DFT results

| crystal | system | functional | ionization energy [eV] |
|---|---|---|---|
| PbSe (lead selenide) | freestanding sheet | r²SCAN | 4.63 |